First-principles data

F-covered Ru(10-10) at a coverage of 26.2 F atoms/nm², starting from the clean surface, reaction HF(g) → F(surface) + 1/2 H2(g), A = 0.92 nm² per surface cell
functional: RPBE//r²SCAN+rVV10
remark: r2SCAN+rVV10 missed its lab check; a rebuilt layer, which a real surface needn't reach; its electronic state is in doubt; r2SCAN+rVV10's magnetism here may be an artefact
integral reaction energy at this coverage, averaged from zero coverage: 0.57 eV

Mg3CdTe4 (P-43m), interstitial Ta, an ordered alloy
functional: r²SCAN+rVV10
tantalum Bader net charge at a total defect charge of +3: 1.15 e
tantalum Bader net charge at a total defect charge of +2: 0.87 e
tantalum Bader net charge at a total defect charge of +1: 0.81 e